amorphous 1:1:4 indium-gallium-zinc oxide, O atom (bonded to 1 In, 1 Ga and 1 Zn; 2.81 Å from the defect) at an O vacancy holding one H (charge -1; as H on metal; the missing O was bonded to 1 Ga and 2 Zn; nearest metals Zn at 1.4 Å, Ga at 1.8 Å, Zn at 2.0 Å, Zn at 3.4 Å and In at 3.6 Å) by HSE06 on r2SCAN geometries (remark: such values missed their lab check; a learned potential made the glass; it may ionize in a larger cell; metals trap two of the electrons, and in HSE06 such forms are almost never as stable as charge +1) → ¹⁷O QCC (C_Q) 5.44 MHz
amorphous oxide of Ga and Zn in the atomic ratio 2:1, O atom (bonded to 2 Ga and 1 Zn; 3.50 Å from the defect) at an O vacancy holding two H (charge 0; as two H on metals; the missing O was bonded to 2 Ga and 1 Zn; nearest metals Ga at 2.0 Å, Zn at 2.0 Å, Ga at 2.3 Å, Ga at 3.2 Å and Ga at 3.2 Å) by LAK on r2SCAN geometries (remark: such values missed their lab check; a learned potential made the glass; the sign means little, as η is near 1) → ¹⁷O QCC (C_Q) -4.87 MHz